crystal & space group & functional & E$_f$ [eV atom⁻¹] \\
\hline
orthorhombic CdCsNpS$_3$ & Cmcm & r2SCAN+rVV10 & -1.54 \\
orthorhombic GaNi$_9$Y$_2$ & Cmmm & r2SCAN meta-GGA & -0.38 \\